Calculated properties

Task: estimate the HSE06+D3 result for SbS₂ (C2/m, #12).
Answer: Sb-site bond length averaged over the 3 nearest neighbours 2.627 Å